Computed values

cubic Ca3SnO (110)/cubic Ca3BiN (110) heterointerface by r²SCAN+rVV10 with HSE06 band edges → valence band offset ΔE_v (positive if lower in Ca3BiN) 0.361 eV, conduction band offset ΔE_c (positive if lower in Ca3BiN) -0.107 eV
P-4m2 InGaSb2(100) [zincblende (110)] on P21/c ZnAs2(010) by r²SCAN+rVV10 with HSE06 band edges → valence band offset ΔE_v (positive if lower in ZnAs2) 0.372 eV, conduction band offset ΔE_c (positive if lower in ZnAs2) -0.395 eV
titanium dioxide (110) (P4_2/mnm)/chalcopyrite CuBS2 (101) heterointerface by r²SCAN+rVV10 with HSE06 band edges → valence band offset ΔE_v (positive if lower in CuBS2) -2.19 eV, conduction band offset ΔE_c (positive if lower in CuBS2) -1.56 eV
sillenite-type Bi12GeO20 (100)/monoclinic bismuth vanadate (010) heterointerface by r²SCAN+rVV10 with HSE06 band edges → valence band offset ΔE_v (positive if lower in BiVO4) 0.272 eV, conduction band offset ΔE_c (positive if lower in BiVO4) 0.505 eV
Pnma Sb2Se3(100) on P-4m2 AlGaAs2(100) [zincblende (110)] by r²SCAN+rVV10 with HSE06 band edges → valence band offset ΔE_v (positive if lower in AlGaAs2) -0.752 eV, conduction band offset ΔE_c (positive if lower in AlGaAs2) -1.16 eV
cubic cadmium selenide (110)/defect chalcopyrite zinc indium telluride (100) heterointerface, fit 2 by r²SCAN+rVV10 with HSE06 band edges → valence band offset ΔE_v (positive if lower in ZnIn2Te4) -0.617 eV, conduction band offset ΔE_c (positive if lower in ZnIn2Te4) -0.673 eV
cubic calcium selenide (100)/cubic potassium bromide (100) heterointerface by r²SCAN+rVV10 with HSE06 band edges → valence band offset ΔE_v (positive if lower in KBr) 1.85 eV, conduction band offset ΔE_c (positive if lower in KBr) -0.818 eV
antifluorite potassium telluride (110)/trigonal silica (01-11) heterointerface, fit 3 by r²SCAN+rVV10 with HSE06 band edges → valence band offset ΔE_v (positive if lower in SiO2) 4.10 eV, conduction band offset ΔE_c (positive if lower in SiO2) -0.981 eV
tetragonal praseodymium oxyiodide (001)/cubic barium stannate (100) heterointerface, fit 2 by r²SCAN+rVV10 with HSE06 band edges (remark: 4f levels left out) → valence band offset ΔE_v (positive if lower in BaSnO3) -0.272 eV, conduction band offset ΔE_c (positive if lower in BaSnO3) 1.46 eV
rhombohedral sodium yttrium sulfide (0001)/cubic ceria (111) heterointerface by r²SCAN+rVV10 with HSE06 band edges → valence band offset ΔE_v (positive if lower in CeO2) 2.12 eV, conduction band offset ΔE_c (positive if lower in CeO2) 1.82 eV
cubic potassium hexachloropalladate(IV) (111)/hexagonal beryllium oxide (10-10) heterointerface by r²SCAN+rVV10 with HSE06 band edges → valence band offset ΔE_v (positive if lower in BeO) 0.373 eV, conduction band offset ΔE_c (positive if lower in BeO) -7.08 eV
F-43m AlAs(110) on R-3 CaSnF6(01-12) by r²SCAN+rVV10 with HSE06 band edges → valence band offset ΔE_v (positive if lower in CaSnF6) 6.36 eV, conduction band offset ΔE_c (positive if lower in CaSnF6) 0.373 eV
cubic rubidium hydride (110)/tetragonal copper gallium sulfide (110) heterointerface by r²SCAN+rVV10 with HSE06 band edges → valence band offset ΔE_v (positive if lower in CuGaS2) -0.589 eV, conduction band offset ΔE_c (positive if lower in CuGaS2) 1.13 eV
layered lithium niobite (0001)/tetragonal Zr3GeO8 (101) heterointerface by r²SCAN+rVV10 with HSE06 band edges → valence band offset ΔE_v (positive if lower in Zr3GeO8) 3.50 eV, conduction band offset ΔE_c (positive if lower in Zr3GeO8) 0.144 eV
rhombohedral copper aluminum oxide (11-20)/hexagonal molybdenum diselenide (0001) heterointerface, fit 2 by r²SCAN+rVV10 with HSE06 band edges → valence band offset ΔE_v (positive if lower in MoSe2) 0.000534 eV, conduction band offset ΔE_c (positive if lower in MoSe2) 2.10 eV
tetragonal Ba3In2O6 (001)/orthorhombic barium indate (100) heterointerface by r²SCAN+rVV10 with HSE06 band edges → valence band offset ΔE_v (positive if lower in Ba2In2O5) -0.0421 eV, conduction band offset ΔE_c (positive if lower in Ba2In2O5) -0.106 eV
cubic gallium phosphide (110)/tetragonal strontium orthotitanate (001) heterointerface, fit 2 by r²SCAN+rVV10 with HSE06 band edges → valence band offset ΔE_v (positive if lower in Sr2TiO4) 1.50 eV, conduction band offset ΔE_c (positive if lower in Sr2TiO4) 0.174 eV
orthorhombic antimony trisulfide (100)/tetragonal magnesium fluoride (100) heterointerface by r²SCAN+rVV10 with HSE06 band edges → valence band offset ΔE_v (positive if lower in MgF2) 5.14 eV, conduction band offset ΔE_c (positive if lower in MgF2) -2.71 eV
orthorhombic magnesium germanium nitride (100)/cubic yttrium nitride (100) heterointerface by r²SCAN+rVV10 with HSE06 band edges → valence band offset ΔE_v (positive if lower in YN) -1.26 eV, conduction band offset ΔE_c (positive if lower in YN) 1.85 eV
monoclinic arsenic telluride (001)/monoclinic vanadium pentoxide (001) heterointerface by r²SCAN+rVV10 with HSE06 band edges → valence band offset ΔE_v (positive if lower in V2O5) 2.51 eV, conduction band offset ΔE_c (positive if lower in V2O5) 0.346 eV
R-3m CsICl2(01-12) on R-3m Ba3Nb2O8(01-12), fit 3 by r²SCAN+rVV10 with HSE06 band edges → valence band offset ΔE_v (positive if lower in Ba3Nb2O8) 0.515 eV, conduction band offset ΔE_c (positive if lower in Ba3Nb2O8) -2.47 eV
orthorhombic Bi2GeO5 (100)/cubic zinc selenide (110) heterointerface by r²SCAN+rVV10 with HSE06 band edges → valence band offset ΔE_v (positive if lower in ZnSe) -1.91 eV, conduction band offset ΔE_c (positive if lower in ZnSe) -0.715 eV
tetragonal cadmium tin phosphide (100)/rhombohedral copper gallium oxide (01-12) heterointerface by r²SCAN+rVV10 with HSE06 band edges → valence band offset ΔE_v (positive if lower in CuGaO2) 0.451 eV, conduction band offset ΔE_c (positive if lower in CuGaO2) -0.790 eV
tetragonal strontium disulfide (112)/B1 magnesium oxide (100) heterointerface by r²SCAN+rVV10 with HSE06 band edges → valence band offset ΔE_v (positive if lower in MgO) 2.38 eV, conduction band offset ΔE_c (positive if lower in MgO) -1.94 eV